First-principles data

HSE06 gives the (01-15) surface of Ba2MnB6O12 (R-3) (ending in O over O, O and B, from the bulk band edges) an EA of 0.71 eV.

r2SCAN gives a self-localized hole in wurtzite-stannite ZnAg$_2$SiS$_4$ (remark: no self-trapped carrier was found) an E$_{trap}$ of 0.00 eV.

r2SCAN+rVV10 with HSE06 band edges predicts that an interstitial H atom in InBiTeS$_2$ (P2$_1$/m) has a (+1/-1) thermodynamic transition level above the valence band edge of 1.40 eV and a (+1/-1) thermodynamic transition level below the conduction band edge of 0.22 eV.

HSE06 predicts that Dy replacing La in GaLa$_3$O$_6$ (Cmc2$_1$) (site 8b at 0.19 0.39 0.04) (remark: 4f levels left out) has a (+2/0) thermodynamic transition level above the valence band edge of 0.88 eV and a (+2/0) thermodynamic transition level below the conduction band edge of 4.60 eV.